Q³ α-cristobalite SiO2(101) surface (4.9 SiOH nm⁻²), band of the skeletal bend at CH bonded to two C and O (mixed with the rock of CH3 bonded to C; skeletal bend at Hf bonded to two Cl and three O; 2 modes per cell) at the reacting site after the step O-HfCl3* + iPrOH → O-HfCl2(OiPr)* + HCl (earlier: HfCl4 binds at O-H and loses Cl as HCl), lateral cell size 1.6 nm² by r2SCAN+rVV10 (remark: such values missed their lab check in r2SCAN+rVV10; the product may have lower forms) => lower end of the band's harmonic frequency range 437 cm-1, ω_harm (highest mode of the band) 469 cm-1, ω_harm for an E-field along the surface normal 469 cm-1, harmonic frequency for in-plane polarization 450 cm-1